Computed values

Task: estimate the rev-vdW-DF2 result for the reaction Mo(PF2)* → Mo* + PF2* on Mo(110) (remark: this method puts whole depositions too far uphill).
Answer: ΔE$_{r}$ (each adsorbed species calculated separately) -0.10 eV

Task: estimate the r2SCAN meta-GGA result for an extra Ga atom in amorphous Si3N4 (charge +2, Fermi level at mid-gap, mean over cells' lowest sites) (remark: not checked against measurements; a learned potential made the glass; the guest binds to a flaw of the glass in some cells; the glass settled further in some cells; charge or spin leaves the guest in some cells).
Answer: solution energy relative to bulk Ga 2.21 eV and solution energy referenced to the isolated Ga atom -0.63 eV